Computed values

We ran PBEsol on SnGe₃SSe₃ [No. 25] ([001] axis strained uniaxially by +0.75%) and found that its distance from Se to its farthest first-shell neighbor is 3.098 Å.
We ran PBE+D3(BJ) on Sb₄Se₃SI₄ [No. 6] ([100] axis strained uniaxially by +2%) and found that its distance from Se to its farthest first-shell neighbor is 2.804 Å and its average transverse strain is -0.388 %.
When Ge₈SSe₇ [No. 6] ([010] axis strained uniaxially by +1.2%) is calculated with rev-vdW-DF2, the distance from Se to its farthest first-shell neighbor is 2.621 Å and the average transverse strain is -0.521 %.
We ran PBE on FeTeSe [Pmn21] (+1% biaxial strain in the (001) plane) and found that its distance from Se to its farthest first-shell neighbor is 2.781 Å and its ε⊥ (normal to the (001) plane) is -0.319 %.
We ran PBE+D3(BJ) on HfTaSe4 [P2/m] (+2.4% biaxial strain in the (100) plane) and found that its distance from Se to its farthest first-shell neighbor is 2.677 Å and its ε⊥ (normal to the (100) plane) is -0.975 %.
We ran PBEsol on AgGaSeTe [No. 9] ((001) in-plane biaxial strain of +1.2%) and found that its distance from Se to its farthest first-shell neighbor is 2.619 Å and its ε⊥ (normal to the (001) plane) is -1.707 %.
When HfZrTi₂Se₈ [No. 25] ((001) in-plane biaxial strain of +1%) is calculated with PBEsol, the distance from Se to its farthest first-shell neighbor is 2.688 Å and the ε⊥ (normal to the (001) plane) is -0.585 %.
When NbW2MoSe8 [Pmm2] is calculated with PBE+D3(BJ), the distance from Se to its farthest first-shell neighbor is 2.584 Å.
We ran PBE+D3(BJ) on TiZr₂TaSe₈ [No. 12] ((100) in-plane biaxial strain of +1.5%) and found that its distance from Se to its farthest first-shell neighbor is 2.671 Å and its ε⊥ (normal to the (100) plane) is -0.654 %.
When BaCoOSe [No. 63] ((001) in-plane biaxial strain of -1.2%) is calculated with PBEsol, the distance from Se to its farthest first-shell neighbor is 2.371 Å and the ε⊥ (normal to the (001) plane) is 0.369 %.
When TaW2MoSe8 [Pmm2] (+1% biaxial strain in the (010) plane) is calculated with PBE+D3(BJ), the distance from Se to its farthest first-shell neighbor is 2.585 Å and the ε⊥ (normal to the (010) plane) is -0.341 %.
We ran PBE+D3(BJ) on TaW₂ReSe₈ [No. 25] ([001] axis strained uniaxially by +1.6%) and found that its distance from Se to its farthest first-shell neighbor is 2.578 Å and its average transverse strain is -0.274 %.
We ran r2SCAN+D3(BJ) on TiPt₃SSe₇ [No. 6] (at 4 gigapascals) and found that its distance from Se to its farthest first-shell neighbor is 2.695 Å and its relative volume change is -8.968 %.
We ran PBEsol on PbCd₃S₂Se₂ [No. 8] ((100) in-plane biaxial strain of -1%) and found that its distance from Se to its farthest first-shell neighbor is 2.926 Å and its ε⊥ (normal to the (100) plane) is 1.045 %.
We ran PBE on TeSe5 [C2] (at 1.5 GPa) and found that its distance from Se to its farthest first-shell neighbor is 2.665 Å and its relative volume change is -10.65 %.
We ran r2SCAN on Ge₂SeTe [No. 8] ((010) in-plane biaxial strain of -2%) and found that its distance from Se to its farthest first-shell neighbor is 3.173 Å and its ε⊥ (normal to the (010) plane) is 0.940 %.